DFT results

single Zn atom on freestanding pristine monolayer 1T-TiS2 / RPBE on r2SCAN+rVV10 geometries (remark: the same calculation in r2SCAN+rVV10 missed its lab check) / binding energy (at its deepest site, against the free atom, positive if bound) 0.24 eV / energy relative to the free atom (at the transition state for passing through) 1.88 eV
an O vacancy near the interface of amorphous Al2O3 on amorphous InGa3Zn2O8, 6.5 Å into the amorphous InGa3Zn2O8 from interface 2, at a site bonded to 1 Ga + 2 In + 1 Zn / HSE06 (remark: one site in one model; a metastable level; the glass itself may hold the carrier; this method missed its lab check) / transition level above valence band of amorphous InGa3Zn2O8 (+1/0) 2.04 eV / transition level below conduction band of amorphous InGa3Zn2O8 (+1/0) 0.82 eV / transition level above valence band of amorphous Al2O3 (+1/0) 1.62 eV / transition level below conduction band of amorphous Al2O3 (+1/0) 3.82 eV
La-doped wurtzite Ga0.75Sc0.25N with La on 12.5% of cation sites, unstressed, one Ga30Sc12La6N48 SQS, uniform polarity inversion across the flat-layer hexagonal state / r2SCAN+rVV10 (remark: this method missed its lab check; real films switch at far lower fields) / intrinsic coercive field from the path's steepest slope (forward) 21.2 MV/cm / intrinsic coercive field from the path's steepest slope (backward) 22.4 MV/cm
amorphous WO3 with 4.1 OH per nm² (a model of tungsten's native oxide), reaction SiMe2(NMe2)2 → SiMe2(NMe2)* + NMe2* (SiMe2(NMe2)2 = bis(dimethylamino)dimethylsilane), 1.46 nm² cell, gas at 10 Pa / transition-state theory on rev-vdW-DF2//r2SCAN+rVV10 (remark: this method missed its lab check on sticking probabilities; one patch of a glass that a learned potential made; the product can fall back, so it assumes a further step that takes 1 s; with estimated vibrations) / log10 of the net rate per site in s⁻¹, ignoring competing reactions (150 °C) -1.2 / log10 of the net rate per site in s⁻¹, ignoring competing reactions (250 °C) -4.1 / log10 of the net rate per site in s⁻¹, ignoring competing reactions (350 °C) -6.1 / log10 of the net rate per site in s⁻¹, ignoring competing reactions (450 °C) -7.6
a-InGaZnO4 model prepared by cooling at 270 K/ps, Ga atom (bonded to 5 O at 1.82 to 2.02 Å), pristine, quenched model 7 / r2SCAN with semicore states (remark: such values missed their lab check; a learned potential made the glass) / quadrupole coupling C_Q of ⁷¹Ga -11.6 MHz
aqueous cleavage of the In-O bond of In(OH)2(H2O)-OZn(OH)(H2O)2 (a cluster model of an oxide of In, Ga, Zn or Sn, such as IGZO or ITO) by H2O2 (keeping its O-O bond), with 3 extra explicit water molecules and 1 M etchant, route where the new group first attaches to the metal / LC-ωPBE-D3(BJ)/SMD//B3LYP-D4 (remark: this method missed its lab check; the change with temperature is unreliable; the metal has fewer neighbors than in many solids, so may react far more easily than its film; the metal may hold too few waters; ωB97M-V's barriers on metals are below measured ones; forms with a further bridge, which can be much lower, were left out) / log10 of the Eyring rate per bond in s⁻¹ (80 °C, 1 mol/L of etchant) 5.6
polar orthorhombic (Pca21) HfO2, (101) film at -3% biaxial strain, uniform polarization reversal with oxygen crossing the cation planes, through Pbcm / r2SCAN+rVV10 / volume per cation site (at the transition state) 31.42 Å³ / calculated band gap (at the transition state) 5.0 eV
Ru(0001)-p(2×2)-O (θ = 1/4, hcp sites), surface Ru atom (bonded to 9 Ru, and to 2 C of the adsorbate; 1.1 Å below the adsorbate-free surface's top heavy atom; one of 2 alike) beside reacted PhSH (split into C6H5S (on O and Ru) and H (on Ru)), adsorbed at a surface density of 0.99 × 10¹⁴ per cm² / r2SCAN ΔSCF on r2SCAN+rVV10 geometries (remark: its lab check passed, but had no case like this; other products may be lower) / core-level Ru 3d5/2 binding energy (from the Fermi level, calibrated to one measured line) 279.61 eV / core-level Ru 3d5/2 binding-energy shift (relative to the substrate's own line) -0.39 eV / initial-state part of the Ru 3d5/2 shift (relative to the substrate's own line) -0.38 eV / final-state (screening) part of the Ru 3d5/2 shift (relative to the substrate's own line) -0.01 eV
HfN (hafnium nitride) (Fm-3m, cubic), aluminum incorporated on the nitrogen sublattice (Al_N), element-rich limits at μi = μi(pure element) or where a vacancy formation energy reaches zero, other compounds neglected / RPBE on r2SCAN geometries (remark: not checked against measurements) / solution energy (Hf-rich, Al from bulk Al) 4.91 eV / solution energy (N-rich, Al from bulk Al) 5.67 eV
interstitial C at the Σ75 (3 -4 0)/(2 -11 10) 52.2° asymmetric grain boundary in CsCl-type NiAl, MLFF-screened site, rank 35 out of 108 counting from the most stable, areal solute concentration 0.81 atoms/nm² / r²SCAN (remark: may depend on the cell's size) / shortest C-Ni distance 1.89 Å / Voronoi volume of the C solute 7.7 Å³
gaseous Rh(O)H2, name: dihydridooxorhodium / ωB97M-V//ωB97X-D3(BJ) / O 2p share of the orbital emptied by vertical ionization 47 % / Rh 4d share of the orbital emptied by vertical ionization 43 % / H 1s share of the orbital emptied by vertical ionization 8 % / root-mean-square radius of the orbital emptied by vertical ionization 1.4 Å
h-BN-like Al0.67Sc0.33N with 4.17% B substitution on the cation sublattice, layers constrained to be planar, zero stress, one Al30Sc16B2N48 special quasirandom structure (SQS) / HSE06 on r2SCAN+rVV10 geometries (remark: not checked against measurements) / energy relative to the wurtzite phase 111.2 meV per formula unit
Mo (Im-3m, cubic), freestanding NW (wire axis ∥ [111], D = 2.11 nm), longitudinal transport at 300 K, 61 atoms per period / r²SCAN (remark: not checked against measurements; the k-mesh may miscount a channel) / ballistic conductance (Fermi level shifted by -0.2 eV) 50.8 G₀ / ballistic conductance (Fermi level shifted by -0.1 eV) 48.3 G₀ / ballistic conductance (Fermi level shifted by +0.1 eV) 59.8 G₀ / ballistic conductance (Fermi level shifted by +0.2 eV) 66.2 G₀
the aqueous cleavage of the Zn-O bond of Zn(OH)(H2O)2-OGa(OH)2(H2O) (a cluster model of an oxide of In, Ga, Zn or Sn, such as IGZO or ITO) by oxalic acid, 3 further explicit waters, etchant at 1 mol/L, a path on which the metal first binds the new group / ωB97M-V/SMD//B3LYP-D4 (remark: this method missed its lab check; includes the metal's uptake of water; the metal may hold too few waters; forms with a further bridge, which can be much lower, were left out) / electronic energy of the reactant complex relative to the separated reactants -122.4 kJ/mol / electronic energy of the first transition state relative to the separated reactants (Zn-O forms) -118.9 kJ/mol / electronic energy of the first intermediate relative to the separated reactants (with the bond whole and a new group other than water on the metal) -132.6 kJ/mol / electronic energy of the second transition state relative to the separated reactants (Zn-O forms) -122.3 kJ/mol / electronic energy of the second intermediate relative to the separated reactants (with the bond whole and a new group other than water on the metal) -131.8 kJ/mol / electronic energy of the third intermediate relative to the separated reactants (with the bond whole and a new group other than water on the metal) -148.0 kJ/mol
an adlayer of NO on Si-terminated CoSi2(111), 1.12 nm² cell / RPBE//rev-vdW-DF2 (remark: not checked against measurements; the surface itself rearranges) / mean adsorption energy per adsorbate (negative if bound) (9.9 per nm²) -1.12 eV / mean adsorption energy per adsorbate (negative if bound) (10.8 per nm²) -0.99 eV / mean adsorption energy per adsorbate (negative if bound) (11.7 per nm²) -0.89 eV
formation of SnCl and HCl from SnCl2 and a free H atom via gas-phase abstraction / PBE0-D3(BJ)//ωB97X-D3(BJ) (remark: the same calculation in ωB97M-V missed its lab check on activation energies) / activation enthalpy at 298 K (from separated reactants, doublet path) -20.7 kJ/mol
copper at a Σ5 (001) twist grain boundary in face-centered cubic rhodium, substituted for Rh, areal solute concentration 2.77 atoms/nm² / r2SCAN + Landauer transport (remark: this method missed its lab check on pure metals' clean boundaries; may not be converged) / specific resistance added to the clean boundary's 0.053 fΩ m² / specific resistance 0.451 fΩ m² / mean electron reflection probability 51.8 % / Landauer conductance per area 1.148 ×10¹⁵ S/m²
second transition state in the aqueous cleavage of the Ga-As bond of Ga(OH)2(H2O)-AsH2 (a cluster model of GaAs) by acid hydrolysis with H3O⁺, 6 further explicit waters, etchant at 1 mol/L, hydrolysis; at this point: Ga-As breaks / ωB97M-V/SMD//B3LYP-D4 / Ga-As Wiberg bond order (bond to the leaving group) 0.25 / intrinsic atomic orbital charge on the central Ga 1.31 e / intrinsic atomic orbital charge on the leaving As 0.21 e
ceria (CeO2) (Fm-3m, cubic), titanium incorporated on the cerium sublattice (Ti_Ce), each chemical potential set to the energy per atom of the pure element / r2SCAN with HSE06 band edges (remark: not checked against measurements) / formation energy with Fermi level in mid gap 2.87 eV / most stable charge with Fermi level in mid gap 0.00 e
gaseous GaH, name: gallium monohydride / r2SCAN-D4//ωB97X-D3(BJ) (remark: not checked against measurements; more diffuse functions might bind the anion more) / adiabatic electron affinity 0.30 eV / anion vertical detachment energy 0.30 eV
Mo in place of one Si atom 4.4 Å below the Si-terminated tetragonal WSi2(112) surface / BEEF-vdW on rescaled rev-vdW-DF2 geometries (remark: the same calculation in rev-vdW-DF2 missed its lab check on pure metals) / substitution energy (Mo taken from solid Mo, Si returned to solid Si) 2.07 eV
Si (Fd-3m), ordered alloy with C on 1 of 16 Si sites, neutral Si15C cell of symmetry F-43m, in tension along [111], other stresses relaxed / HSE06 on r2SCAN geometries (remark: the structure may change to another form before the highest stress; on a coarse k-mesh that may miss the band edges) / band gap (from the highest filled to the lowest empty level, so zero if the guest adds carriers, at r2SCAN's highest stress) 0.10 eV
bare NiSi(010), in the setting Pnma, whose b is the shortest axis, N atom (in N2; bonded to N, and to Ni of the surface) of reacted N2O (split into N2 (on Ni) and O (on Si)), coverage 0.89 per nm² / r2SCAN ΔSCF on r2SCAN+rVV10 geometries (remark: its lab check passed, but had no case like this; the thin slab distorts; the surface is metastable, as it has a lower form; other products may be lower) / core-level N 1s binding energy (from the Fermi level, calibrated to one measured line) 400.49 eV
solid Ti(C4H9Se)2(C5H5)2 (C4H9Se has SMILES CC(C)(C)[Se-]), molecular solid, space group C2/c, 2 f.u. per primitive cell, ordered approximation to the disordered crystal / r2SCAN-D4//rev-vdW-DF2 (remark: the same calculation in rev-vdW-DF2 missed its lab check on differences between like compounds; melting and decomposition are ignored; this method overstates metal-organics' vapor pressures, on average over tenfold) / log10 of the vapor pressure in Pa (25 °C) -3.4 / log10 of the vapor pressure in Pa (200 °C) 3.4 / log10 of the vapor pressure in Pa (250 °C) 4.5 / log10 of the vapor pressure in Pa (300 °C) 5.4 / sublimation temperature at a vapor pressure of 1 Torr 425 K
the reaction MoF2* + H* → MoF* + HF* on Si-terminated hexagonal MoSi2(10-11) / r2SCAN+rVV10//rev-vdW-DF2 (remark: this method puts whole depositions too far uphill) / reaction energy (each species adsorbed separately) 0.97 eV
amorphous oxide of In and Zn in the atomic ratio 1:1, O atom (bonded to 2 In and 2 Zn; 3.94 Å from the defect) at an O vacancy holding two H (charge +2; as one H on metal and a hydroxyl; the missing O was bonded to 4 In; nearest metals In at 2.0 Å, In at 2.1 Å, In at 2.4 Å, In at 2.6 Å and In at 3.5 Å) / r²SCAN (remark: such values missed their lab check; a learned potential made the glass) / quadrupole coupling C_Q of ¹⁷O -2.38 MHz / field-gradient asymmetry η 0.70
monoclinic (P21/c) ZrO2 with Al on 3.12% of the cation sites and F on 1.56% of the anion sites, stress-free, one quasi-random Zr31AlO63F cell / r2SCAN+rVV10 / effective coordination number of Al 5.4 / mean bond length of Al 1.936 Å / effective coordination number of Zr 6.7 / mean bond length of Zr 2.138 Å / effective coordination number of O 3.4 / mean bond length of O 2.131 Å
alpha-quartz SiO2, arsenic–carbon defect pair (As_Si–C_O), charge 0, spin 1/2, about C1 symmetry, nucleus: Si with 3 O at 1.60 to 1.63 Å and 1 C at 1.85 Å, 1.85 Å from the atom with the most spin / r2SCAN on HSE06 geometries (remark: the isotropic part lacks core polarization) / isotropic ²⁹Si hyperfine coupling a 51.5 MHz / axial ²⁹Si hyperfine coupling b (A∥ = a + 2b) -2.12 MHz
gaseous As(NH2), name: amidoarsenic / ωB97M-V//ωB97X-D3(BJ) (remark: a ground state's spin is unsure) / As 4p share of the orbital emptied by vertical ionization 76 % / N 2p share of the orbital emptied by vertical ionization 22 % / root-mean-square radius of the orbital emptied by vertical ionization 1.6 Å
amorphous Si3N4 surface with 4.3 NH2 nm⁻² and 4.3 NH nm⁻², reaction Mo(CO)6 → MoC6O6(NH2)* (in which the surface's Si-N bond parts, with what it took from the surface in brackets), A = 1.16 nm², P = 10 Pa / transition-state theory on HSE06-D3(BJ)//r2SCAN+rVV10 (remark: r2SCAN+rVV10 missed its lab check on sticking probabilities; its edge-sharing tetrahedra may be unusually reactive; one patch of a glass that a learned potential made; the slab has a lower form; with estimated vibrations) / log10 of the rate constant of the reaction from the adsorbed state in s⁻¹ (250 °C) -2.2
free pair of neutral zirconium and cesium atoms, most stable electronic state found, E = 0 for the dissociated atoms / scalar-relativistic Hartree-Fock (remark: not checked against measurements) / interaction energy (2.4 Å apart) 2.696 eV / interaction energy (2.6 Å apart) 1.557 eV / interaction energy (2.8 Å apart) 0.932 eV / interaction energy (3 Å apart) 0.549 eV
parallel bilayer of SnS2 on GaSe with its upper layer shifted 5/12 of the cell's long diagonal from AbbA AbC stacking, sites lettered from the bottom, anions in capitals, strained to a common lattice, AbbA BcA is at 1/3 / r2SCAN+rVV10 (remark: not checked against measurements) / energy relative to AbbA BcA stacking 9.15 meV per unit cell / interlayer spacing between the facing atomic planes 3.239 Å / electrostatic potential step (vacuum above minus below) -72.4 mV